Simulation summary

Formula & Space group & System & Functional & Volume [Å³ per atom] \\
\hline
Sr3ZrTi2O9 & P-3m1, No. 164 & +1.5% uniaxial strain along [0001] & SevenNet-0 (machine-learned potential) & 13.2 \\